| Crystal | Symmetry | Method | Result |
|---|---|---|---|
| Ca10Bi3Sb3 | P-62m, no. 189 | r2SCAN+rVV10 | nearest neighbours (Ca–Sb) 3.10 Å; nearest neighbours (Ca–Bi) 3.11 Å |
| La6RhIr2Pd | R3 | r2SCAN | volume 30.3 Å³ per atom |